Simulation summary

Q: What does r²SCAN+rVV10 give for tetragonal P42/nmc ZrO₂ with Mg and Ta substituting 6.25% and 12.5% of the cations, respectively (cell and ions relaxed to zero stress, single Zr₂₆Ta₄Mg₂O₆₄ SQS cell) (remark: this method missed its lab check)?
A: The mean static dielectric constant at fixed strain is 46.2, the lowest principal low-frequency permittivity at constant strain, electronic plus ionic is 19.2, the intermediate principal low-frequency dielectric constant at constant strain, ionic plus electronic is 57.7 and the largest principal static dielectric constant at fixed strain is 61.8.

Q: What does ωB97X-D3(BJ) give for gaseous Ru(SiCl2F)F4 (remark: a species has a lower, rearranged form)?
A: The dipole moment μ is 2.02 D.